First-principles data

We ran DD-PBE0 on HSE06 geometries on a nearest-neighbor Y(Hf)–C(O) pair in HfO2 (Pca2_1, orthorhombic) (charge 0, spin 1/2, on the O site with 4 Hf at a mean 2.18 Å, about C1 symmetry, nucleus: O with 3 Hf at 2.04 to 2.14 Å, 2.68 Å from the atom with the most spin) (remark: the electron may be partly the host's own) and found that its isotropic ¹⁷O hyperfine constant A_iso is -11.9 MHz, its uniaxial hyperfine constant b of the oxygen-17 nucleus (A∥ = a + 2b) is -5.55 MHz, its eQV_zz/h at the ¹⁷O nucleus is 1.59 MHz and its N↑ − N↓ in the atom's Voronoi cell is 0.038 electrons.